Computed values

Formula & Case & Functional & Remark & CBM depth below vacuum [eV] \\
\hline
Sb$_2$Ge$_3$O$_9$ & isolated sheet, uniaxial strain of +0.5% in the sheet plane, transverse to the shortest primitive vector & LAK & - & 1.83 \\
ordered Hf$_{0.5}$Zr$_{0.5}$Se$_2$ & isolated sheet & DFT-r2SCAN & - & 5.10 \\
GeSb2SeTe3 & sheet, +4% biaxial strain in its plane & DFT-PBEsol & doubtful & 4.54 \\
MnBr$_2$ & isolated sheet & DFT-PBE & - & 4.43 \\